DFT results

Formula, Space group, Method, Remark, Result
Ti3O5(SeO3), P1, r²SCAN, -, electron effective mass me* at 12° to [1−1−1] 1.4 mₑ; electron effective mass me* at 5° to [1−11] 2.5 mₑ; electron effective mass me* at 18° to [110] 3.9 mₑ
Ni-Sn-Bi compound Ni12Sn3Bi, P4/mmm, r²SCAN, -, plasma energy ħω_p 2.14 eV; rms Fermi velocity ⟨v_F²⟩^(1/2) 3.01 ×10⁵ m/s; ρ·λ 33.8 ×10⁻¹⁶ Ω m²; min. plasma freq. 1.81 eV; maximum plasma frequency 2.28 eV; ρλ along the most favorable axis 29.1 ×10⁻¹⁶ Ω m²
Ag2AlTeSe4, P1, r2SCAN+rVV10, "metallic, and in good metals electrons carry most of the heat", Pugh ratio (K/G) 2.23; compressional wave velocity 2.58 km/s; shear wave velocity 1.36 km/s; average sound velocity 1.52 km/s; Debye temp. 154 K; minimum lattice thermal conductivity 0.34 W/(m K)
Rb2CuCl2F4, I4/mmm, r2SCAN shifted to the HSE06 gap, -, index of refraction at 589 nm for light polarized perpendicular to the c-axis 1.59; refractive index n in the crystallographic c direction at λ = 589 nm 2.45
C22H13F, P21, r2SCAN + spin-orbit coupling, -, spin splitting of the valence band 0.00 meV; conduction-band spin splitting 0.00 meV
Ag-Zn-Ga compound Ag2Zn4Ga5, C2/m, r²SCAN, -, absorptive part of the interband relative permittivity at 3 eV 11; absorptive part of the interband relative permittivity at 5 eV 2.5
TlUTe2Br, P2_1/m, r2SCAN+rVV10 shifted to the HSE06 gap, -, refractive index at 589 nm in a direction 26° from the a axis 2.71; n at 589 nm along the indicatrix axis 10° from the crystallographic c axis 2.96; refractive index along the b axis at 589 nm 3.42
sodium bismuth chloride Na3BiCl6, C2, r2SCAN+rVV10 shifted to the HSE06 gap, -, n(0) 1.80; clamped-ion dielectric permittivity ε(∞) 3.22; index of refraction n for 589 nm light 1.84; Δn(λ → ∞) 0.029; birefringence Δn at 589 nm 0.032; Abbe's number 24
alpha-CaAlF5, C2/c, r²SCAN, -, energy separation between the two highest valence bands 0.00 eV
lanthanum scandium nickel germanide LaScNi2Ge2, P-3m1, r²SCAN, -, absorptive part of the interband relative permittivity at 3 eV 13; absorptive part of the interband relative permittivity at 5 eV 10
Fe-Co-Ir compound FeCo2Ir, Fm-3m, r²SCAN, -, DOS at EF 0.82 per eV per atom
Y-Ir-Au compound Y5Ir2Au, I4/mcm, r²SCAN, -, formation energy -0.81 eV atom⁻¹
Fe3PtO, Pm-3m, r²SCAN, -, absolute local spin moment on Fe including SOC 3.05 μB; absolute local spin moment on Pt including SOC 0.47 μB; absolute local spin moment on O including SOC 0.20 μB; total spin magnetization with SOC 10.09 μB per formula unit
La-Ni-Au compound LaNiAu, P2_1/c, r²SCAN, -, real part ε1 of the complex permittivity for 633 nm light -0.52; imaginary permittivity ε″ at 633 nm 21
barium iridium germanide BaIrGe2, Cmcm, r²SCAN, -, ρλ product along the least favorable axis 48.0 ×10⁻¹⁶ Ω m²
Sc5CS4, I4/m, r²SCAN, -, average interband ε₂ between 800 and 2500 nm 6.3